Relaxed structures from a DFT study of these cases:
- bulk polar (Pca21) Hf0.5Zr0.5O2; ordered alloy, stress-free
- bulk rock-salt TiN; stress-free
- a shorted capacitor of polar (Pca21) Hf0.5Zr0.5O2 (001) between Ti-ended TiN(111) electrodes; 8 cation planes thick, ordered alloy, rock-salt TiN strained to fit the film, single domain

They can include metastable forms, forms that only their symmetry keeps from distorting, and reference structures, such as a clean host or a free molecule. Many lattices were held, and may come from another functional. Learned potentials proposed many of the starting structures, and made any amorphous part.

A periodic stack of film and electrode (21 Hf, 30 N, 96 O, 6 Si, 40 Ti and 21 Zr atoms), relaxed in r2SCAN+rVV10 with its third lattice vector free:
214
Lattice="5.2453 0 0 0.0046 15.1053 0 0.6527 4.2772 29.4829" pbc="T T T"
Hf 5.229 9.849 0.008
Zr 2.617 12.52 0.05
O 0.847 1.437 0.72
O 3.508 5.875 0.674
O 0.873 6.502 0.726
O 3.469 0.786 0.819
O 3.526 10.922 0.802
O 0.887 11.465 0.796
O 4.118 3.434 1.034
O 1.481 3.866 1.049
O 4.141 8.494 1.107
O 1.489 13.896 1.12
O 1.506 8.877 1.211
O 4.164 13.553 1.201
Hf 0.22 2.472 2.401
Zr 2.849 4.846 2.386
Hf 0.256 7.515 2.458
Zr 2.858 9.876 2.496
Hf 0.243 12.546 2.478
Zr 2.86 14.907 2.496
O 1.946 1.478 3.203
O 4.606 5.849 3.186
O 1.982 6.511 3.192
O 1.998 11.563 3.235
O 4.595 0.842 3.268
O 4.63 10.884 3.258
O 3.89 3.482 3.647
O 1.252 3.839 3.655
O 3.922 8.498 3.7
O 1.275 8.875 3.737
O 3.919 13.54 3.746
O 1.263 13.912 3.726
Hf 5.149 4.819 4.944
Zr 2.531 2.472 4.958
Zr 2.534 7.497 4.991
Hf 5.16 9.857 5.008
Zr 2.537 12.548 5.023
Hf 5.151 14.9 5.007
O 3.407 5.801 5.693
O 0.766 6.494 5.712
O 3.405 10.847 5.729
O 3.404 15.888 5.733
O 0.789 1.457 5.755
O 0.783 11.527 5.776
O 4.121 3.45 6.223
O 1.474 3.838 6.221
O 4.109 8.488 6.247
O 1.472 8.864 6.253
O 4.115 13.533 6.285
O 1.471 13.912 6.277
Hf 0.242 2.485 7.508
Zr 2.862 4.822 7.501
Hf 0.232 7.507 7.504
Zr 2.844 9.87 7.525
Hf 0.239 12.564 7.543
Zr 2.862 14.913 7.545
O 1.993 6.529 8.203
O 1.98 1.493 8.267
O 4.612 5.831 8.252
O 4.603 10.89 8.279
O 1.973 11.56 8.286
O 4.622 15.92 8.289
O 3.92 3.46 8.778
O 1.281 3.848 8.776
O 3.912 8.508 8.768
O 1.262 8.878 8.766
O 3.922 13.547 8.824
O 1.276 13.924 8.816
Hf 5.146 4.802 10.041
Zr 2.528 7.497 10.025
Hf 5.152 9.862 10.04
Zr 2.536 2.478 10.07
Zr 2.524 12.565 10.08
Hf 5.157 14.907 10.082
O 3.412 5.814 10.768
O 0.771 6.487 10.759
O 3.415 10.88 10.799
O 3.416 15.89 10.805
O 0.788 11.511 10.881
O 0.797 16.561 10.853
O 4.121 3.449 11.331
O 1.469 3.84 11.314
O 4.098 8.509 11.279
O 1.465 8.863 11.262
O 4.108 13.547 11.37
O 1.47 13.908 11.35
Hf 5.445 7.499 12.537
Hf 5.511 2.512 12.631
Zr 2.854 4.847 12.59
Zr 2.811 9.863 12.555
Hf 5.444 12.568 12.617
Zr 2.854 14.934 12.629
O 1.946 6.517 13.292
O 4.571 5.884 13.378
O 4.484 10.969 13.407
O 4.62 15.957 13.424
O 2.018 16.615 13.366
O 1.869 11.478 13.474
O 1.201 8.855 13.736
O 1.306 3.893 13.848
O 3.892 8.557 13.778
O 1.24 13.914 13.843
O 3.946 3.526 13.854
O 3.871 13.594 13.948
Hf 5.173 4.86 15.145
Zr 2.519 7.568 15.073
Hf 5.206 9.915 15.067
Zr 2.631 2.554 15.188
Zr 2.435 12.55 15.163
Hf 5.217 14.929 15.166
O 0.665 6.668 15.834
O 0.825 16.663 15.825
O 3.369 5.813 15.908
O 0.591 11.82 15.886
O 1.704 9.345 16.021
O 3.491 15.883 16.045
O 4.071 8.656 16.236
O 3.586 11.037 16.219
O 4.289 3.339 16.314
O 1.473 3.789 16.32
O 1.638 14.148 16.27
O 4.044 13.555 16.503
Si 5.62 2.724 17.106
Si 2.936 9.508 17.159
Si 2.908 14.769 17.179
Si 4.767 12.05 17.286
Si 3.02 6.135 17.586
Si 0.715 7.028 17.561
O 5.464 10.703 18.132
O 5.64 16.549 18.256
O 5.653 3.868 18.449
O 3.326 12.006 18.386
O 5.635 13.144 18.37
O 3.067 17.716 18.539
Ti 1.426 5.583 19.522
Ti 4.174 7.141 19.529
Ti 1.483 8.638 19.475
Ti 3.996 10.274 19.533
Ti 1.355 14.755 19.534
Ti 3.967 4.099 19.567
Ti 1.395 11.769 19.552
Ti 3.995 16.332 19.606
Ti 4.046 13.273 19.721
Ti 1.447 17.772 19.673
N 4.967 8.722 20.603
N 2.28 10.204 20.641
N 4.921 5.661 20.681
N 2.329 7.185 20.656
N 4.925 11.745 20.73
N 2.259 13.263 20.7
N 4.912 14.784 20.735
N 2.265 16.226 20.73
N 2.283 4.172 20.758
N 4.873 17.757 20.768
Ti 0.572 7.209 21.848
Ti 3.203 8.716 21.831
Ti 0.562 10.204 21.843
Ti 0.519 4.193 21.909
Ti 3.15 5.699 21.886
Ti 3.146 11.715 21.902
Ti 0.571 13.266 21.909
Ti 3.158 14.747 21.903
Ti 0.534 16.223 21.92
Ti 3.133 17.762 21.938
N 4.018 4.203 23.141
N 1.415 5.712 23.121
N 4.052 7.211 23.102
N 1.441 8.711 23.095
N 4.048 10.208 23.112
N 1.41 11.714 23.136
N 4.039 13.217 23.145
N 1.424 14.739 23.145
N 4.036 16.254 23.144
N 1.39 17.782 23.158
Ti 2.283 4.188 24.379
Ti 4.932 5.707 24.357
Ti 2.298 7.211 24.362
Ti 4.909 8.708 24.365
Ti 2.305 10.217 24.377
Ti 4.922 11.712 24.39
Ti 2.311 13.22 24.378
Ti 4.9 14.73 24.377
Ti 2.293 16.275 24.364
Ti 4.882 17.795 24.362
N 3.189 14.75 25.53
N 5.809 16.259 25.526
N 3.143 17.777 25.538
N 5.743 4.204 25.572
N 3.146 5.71 25.563
N 0.575 7.224 25.558
N 3.195 8.697 25.596
N 5.781 10.22 25.575
N 3.167 11.714 25.574
N 5.777 13.22 25.591
Ti 1.473 14.736 26.617
Ti 4.065 16.263 26.601
Ti 1.407 17.8 26.637
Ti 3.934 4.183 26.69
Ti 1.345 5.721 26.706
Ti 4.095 7.165 26.672
Ti 1.45 8.74 26.65
Ti 4.052 10.21 26.707
Ti 1.437 11.722 26.734
Ti 3.983 13.244 26.727
O 4.985 14.828 27.797
O 2.352 16.288 27.797
O 2.118 4.129 27.969
O 4.892 5.57 27.957
O 4.774 17.808 28.028
O 2.12 13.32 28.06
Zr 3.229 6.688 29.402
Hf 5.851 9.178 29.428
Zr 3.202 11.76 29.41
Hf 5.764 19.261 29.391

A periodic stack of film and electrode (21 Hf, 30 N, 96 O, 6 Si, 40 Ti and 21 Zr atoms), relaxed in r2SCAN+rVV10 with its third lattice vector free:
214
Lattice="5.2453 0 0 0.0046 15.1053 0 0.3869 6.279 29.6397" pbc="T T T"
Si 4.733 10.483 0.012
Si 2.02 7.209 0.303
Si 2.09 12.306 0.251
Si 4.98 0.27 0.405
O 0.593 6.463 0.69
O 3.35 11.325 0.706
O 3.311 6.307 0.77
O 0.771 11.372 0.753
O 3.854 1.352 0.88
O 1.081 0.925 1.025
O 1.956 3.643 1.092
O 1.887 8.531 1.217
O 4.518 14.03 1.195
O 4.599 4.233 1.262
O 4.541 9.333 1.28
O 1.911 13.467 1.36
Hf 0.269 2.578 2.245
Zr 2.818 15.211 2.304
Hf 0.142 7.751 2.444
Zr 2.854 4.949 2.495
Zr 2.822 10.022 2.469
Hf 0.187 12.768 2.556
O 1.823 6.618 3.219
O 4.522 1.104 3.328
O 1.9 1.621 3.278
O 4.464 6.152 3.313
O 4.448 11.167 3.331
O 1.836 11.616 3.299
O 1.213 3.985 3.597
O 3.879 3.646 3.681
O 3.837 8.693 3.666
O 1.192 9.05 3.662
O 3.814 13.781 3.655
O 1.189 14.093 3.721
Hf 5.149 4.981 4.921
Zr 2.499 7.607 4.946
Zr 2.524 2.616 4.967
Hf 5.133 10.069 4.987
Zr 2.531 12.72 4.958
Hf 5.108 15.116 4.969
O 3.399 5.988 5.74
O 0.781 1.599 5.799
O 0.771 6.625 5.768
O 3.398 11.048 5.765
O 0.777 11.676 5.796
O 3.397 16.088 5.794
O 4.127 3.646 6.224
O 1.474 3.993 6.198
O 4.119 8.675 6.219
O 1.48 9.01 6.216
O 4.117 13.709 6.237
O 1.482 14.048 6.253
Hf 0.208 2.642 7.506
Zr 2.83 4.991 7.495
Hf 0.219 7.687 7.486
Zr 2.83 10.046 7.5
Hf 0.224 12.731 7.516
Zr 2.828 15.063 7.521
O 4.573 6.043 8.282
O 1.947 6.675 8.273
O 4.588 11.058 8.288
O 1.96 11.719 8.281
O 4.57 16.1 8.319
O 1.957 16.749 8.271
O 3.882 3.648 8.758
O 1.245 4.011 8.755
O 3.891 8.685 8.777
O 1.247 9.04 8.779
O 3.893 13.71 8.8
O 1.246 14.084 8.803
Zr 2.523 2.605 10.041
Hf 5.144 5.003 10.004
Zr 2.526 7.679 10.027
Hf 5.138 10.029 10.029
Zr 2.508 12.721 10.061
Hf 5.11 15.057 10.064
O 3.419 6.022 10.798
O 3.408 11.03 10.812
O 0.775 11.68 10.805
O 0.735 16.74 10.771
O 0.797 6.635 10.861
O 3.411 16.081 10.887
O 4.1 3.663 11.255
O 1.456 4 11.294
O 4.132 8.667 11.335
O 1.488 9.029 11.333
O 1.439 14.07 11.336
O 4.078 13.702 11.36
Hf 0.192 2.668 12.52
Zr 2.838 5.004 12.536
Hf 0.271 7.697 12.58
Zr 2.884 10.034 12.587
Hf 0.225 12.695 12.564
Zr 2.81 15.016 12.689
O 1.877 16.754 13.177
O 1.985 11.713 13.346
O 4.597 6.06 13.398
O 1.963 6.645 13.429
O 4.639 10.994 13.372
O 4.45 16.248 13.582
O 3.93 3.675 13.735
O 1.311 3.962 13.83
O 1.17 14.079 13.837
O 3.983 8.632 13.894
O 1.36 9.048 13.898
O 3.97 13.575 13.876
Zr 2.62 17.518 14.942
Hf 5.202 4.945 15.034
Hf 5.142 9.974 15.125
Zr 2.438 12.827 15.106
Zr 2.551 7.684 15.168
Hf 4.847 15.023 15.18
O 3.821 11.327 16.036
O 1.007 16.432 15.975
O 3.938 3.811 16.147
O 1.258 6.249 16.097
O 3.893 6.325 16.144
O 1.178 11.354 16.083
O 0.999 13.824 16.334
O 1.326 3.719 16.362
O 1.241 8.816 16.427
O 3.91 8.832 16.422
O 3.774 16.447 16.471
O 3.733 13.793 16.587
Zr 2.262 15.223 17.222
Zr 2.595 5.044 17.422
Hf 5.231 7.419 17.388
Hf 5.115 12.377 17.418
Hf 5.156 17.799 17.425
Zr 2.579 10.131 17.539
O 0.78 10.767 18.662
O 3.432 12.008 18.688
O 0.862 16.445 18.694
O 3.431 18.137 18.673
O 0.74 13.592 18.866
O 3.334 15.102 18.956
Ti 4.232 4.554 19.952
Ti 1.583 6.108 19.98
Ti 4.268 10.555 20.017
Ti 1.709 18.152 19.988
Ti 4.181 7.573 20.061
Ti 1.538 9.14 20.052
Ti 1.642 12.073 20.08
Ti 4.227 13.598 20.111
Ti 1.559 15.101 20.132
Ti 4.218 16.623 20.067
N 2.487 4.574 21.125
N 5.091 6.077 21.097
N 2.43 7.595 21.111
N 5.135 18.149 21.117
N 5.065 9.073 21.173
N 2.487 10.578 21.198
N 5.114 12.084 21.184
N 2.474 13.595 21.21
N 5.082 15.107 21.215
N 2.482 16.63 21.17
Ti 3.346 6.061 22.318
Ti 0.725 7.568 22.338
Ti 0.729 16.643 22.343
Ti 3.348 18.168 22.328
Ti 0.721 19.676 22.293
Ti 3.332 9.079 22.351
Ti 0.697 10.581 22.392
Ti 3.358 12.083 22.396
Ti 0.742 13.597 22.397
Ti 3.373 15.116 22.359
N 1.592 6.067 23.57
N 4.213 7.568 23.592
N 1.6 9.076 23.606
N 4.231 10.579 23.621
N 1.599 12.083 23.623
N 4.22 13.59 23.616
N 1.603 15.109 23.592
N 4.236 16.649 23.56
N 1.611 18.17 23.55
N 4.232 19.681 23.556
Ti 2.474 7.544 24.816
Ti 2.52 10.604 24.837
Ti 5.091 15.115 24.815
Ti 2.486 16.621 24.777
Ti 5.112 18.183 24.782
Ti 2.484 19.683 24.802
Ti 5.076 6.064 24.854
Ti 5.089 9.073 24.855
Ti 5.117 12.096 24.883
Ti 2.451 13.599 24.879
N 0.707 16.639 25.929
N 3.35 18.17 25.942
N 3.356 9.084 26.011
N 3.334 15.103 25.994
N 0.746 19.684 26.023
N 3.372 6.066 26.073
N 0.699 7.54 26.066
N 0.737 10.578 26.056
N 3.358 12.107 26.101
N 0.738 13.612 26.093
Ti 4.153 16.654 27.031
Ti 1.586 18.079 27.044
Ti 1.606 6.04 27.123
Ti 1.641 9.066 27.067
Ti 4.219 13.65 27.119
Ti 1.601 15.239 27.129
Ti 4.189 7.598 27.185
Ti 1.598 12.031 27.205
Ti 4.247 19.601 27.153
Ti 4.241 10.599 27.252
O 2.484 16.682 28.177
O 5.108 17.969 28.307
O 2.489 13.721 28.356
O 5.244 6.177 28.455
O 5.156 15.524 28.464
O 2.507 19.368 28.459
Si 2.728 9.845 29.098
Si 4.965 11.518 29.548
